Computed values

Ni7GaP2 (I4/mmm), (100) surface, 5.4 Å film
functional: DFT-HSE06
density of electronic states g(E) within roughly 0.2 eV on either side of the Fermi level: 0.258 states/eV per atom

Mg3Sc4Al (P4/mmm), (110) surface, 9.9 Å film
functional: DFT-PBEsol
computed E_g: 0.0 eV